Simulation summary

AgYLa [Pnma]; DFT (r2SCAN); magnetic moment: 0.0 Bohr magnetons per atom
ThSm [Fd3̄m]; DFT (r2SCAN) (remark: 4f moments left out); magnetic moment: 0.0 Bohr magnetons per atom